At the r2SCAN meta-GGA level, LuCuO2 (P63/mmc) shows an electronic permittivity of 4.80, an ionic permittivity of 5.70, a refractive index of 2.19, a birefringence of 0.176, a reflectance below the gap of 0.139 and an electronic polarisability of 7.72 Å³ per formula unit.

At the HSE06 hybrid DFT level, cryolite-type sodium aluminum hexahydride shows an electronic permittivity of 3.08, a refractive index of 1.75, a birefringence of 0.005, a reflectance below the gap of 0.075 and an electronic polarisability of 10.9 Å³ per formula unit.

According to r²SCAN and r²SCAN+rVV10, Ba3ZrS5 (I4/mcm) (remark: has imaginary modes) has an electronic permittivity of 5.33, a refractive index of 2.31, a birefringence of 0.049, a reflectance below the gap of 0.157, an electronic polarisability of 36.2 Å³ per formula unit and a highest polar longitudinal frequency of 449 cm-1.

At the HSE06 hybrid DFT level, Ca5Se4S (Immm) shows an electronic permittivity of 4.87, a refractive index of 2.21, a birefringence of 0.002, a reflectance below the gap of 0.142 and an electronic polarisability of 33.9 Å³ per formula unit.

At the r²SCAN+U and HSE06 level, RbK2Mn2F7 (I4/mmm) shows an electronic permittivity of 2.11, an ionic permittivity of 7.41, a refractive index of 1.45, a birefringence of 0.007, a reflectance below the gap of 0.034 and an electronic polarisability of 12.4 Å³ per formula unit.

According to r²SCAN and r²SCAN+rVV10, TlYSe2 (R-3m) has an electronic permittivity of 7.36, an ionic permittivity of 12.9, a refractive index of 2.71, a birefringence of 0.134, a reflectance below the gap of 0.213 and an electronic polarisability of 18.5 Å³ per formula unit.

According to r²SCAN+U+rVV10 and HSE06, K3Mo2Br9 (P6_3/m) has an electronic permittivity of 3.37, a refractive index of 1.83, a birefringence of 0.088, a reflectance below the gap of 0.087, an electronic polarisability of 46.1 Å³ per formula unit and a highest polar longitudinal frequency of 259 cm-1.

According to r²SCAN and HSE06, Cu2TiF8 (C2/m) has an electronic permittivity of 2.57, an ionic permittivity of 5.69, a refractive index of 1.60, a birefringence of 0.081, a reflectance below the gap of 0.053 and an electronic polarisability of 10.6 Å³ per formula unit.

According to r²SCAN and HSE06, Sr4CuZnW2O12 (P4/m) has an electronic permittivity of 4.28, an ionic permittivity of 23.4, a refractive index of 2.07, a birefringence of 0.042, a reflectance below the gap of 0.121 and an electronic polarisability of 31.0 Å³ per formula unit.

According to HSE06 hybrid DFT, BaCaF4 (P4/mmm) has an electronic permittivity of 2.19, a refractive index of 1.48, a birefringence of 0.009, a reflectance below the gap of 0.037 and an electronic polarisability of 6.69 Å³ per formula unit.

According to PBEsol+U, Ho2Ru2O7 pyrochlore has an electronic permittivity of 7.20, an ionic permittivity of 12.8, a refractive index of 2.68, a birefringence of 0.000, a reflectance below the gap of 0.209 and an electronic polarisability of 20.6 Å³ per formula unit.

According to r²SCAN and r²SCAN+rVV10, MgSb4Te7 (P-3m1) has an electronic permittivity of 27.2, an ionic permittivity of 77.1, a refractive index of 5.21, a birefringence of 1.261, a reflectance below the gap of 0.460 and an electronic polarisability of 81.8 Å³ per formula unit.

According to r²SCAN+rVV10 and HSE06, Gd(NO3)(OH)2 (P2_1) has an electronic permittivity of 2.95, an ionic permittivity of 4.66, a refractive index of 1.72, a birefringence of 0.124, a reflectance below the gap of 0.070 and an electronic polarisability of 8.28 Å³ per formula unit.

According to r²SCAN+U and HSE06, MnS3O9 (Cc) has an electronic permittivity of 2.43, an ionic permittivity of 4.99, a refractive index of 1.56, a birefringence of 0.087, a reflectance below the gap of 0.048 and an electronic polarisability of 14.7 Å³ per formula unit.

At the HSE06 hybrid DFT level, Ba6ZrO8 (Fm-3m) shows an electronic permittivity of 3.46, a refractive index of 1.86, a birefringence of 0.000, a reflectance below the gap of 0.091 and an electronic polarisability of 33.7 Å³ per formula unit.

At the r2SCAN meta-GGA level, Ag2CuPO4 (P1) shows an electronic permittivity of 4.82, an ionic permittivity of 5.72, a refractive index of 2.20, a birefringence of 0.150, a reflectance below the gap of 0.140 and an electronic polarisability of 13.6 Å³ per formula unit.